| compound | symmetry | measured | method | calculated energy band gap [eV] |
|---|---|---|---|---|
| orthorhombic Sb₂O₃ | Cmc2₁ | Sb2O3 (phase not stated): band gap 4.2 eV | hybrid DFT (HSE06) | 3.9 |
| triclinic ReSi₂O₁₅P₃ | P1̄ | - | r2SCAN+rVV10 | 2.7 |
| rhombohedral SnMgO₃ | R3c | SnMgO3 (phase not stated): optical gap 3.38 eV (film, direct allowed, spray-deposited from 1:1 Mg:Sn solution, annealed at 500 C, Tauc plot) | hybrid DFT (HSE06) | 4.2 |
| LuCu2Be2 | I4/mmm | - | DFT-PBEsol | 0.0 |
| rhombohedral Cu₃K₃P₂ | R3̄m | - | hybrid DFT (HSE06) | 2.1 |
| rhombohedral CaSrN | R3m | - | optB86b-vdW | 0.0 |
| monoclinic BeMg₄Si₁₀O₂₅ | Cc | - | DFT (r2SCAN) | 5.7 |
| Cd2SI2 | R-3m | - | r2SCAN+rVV10 | 1.5 |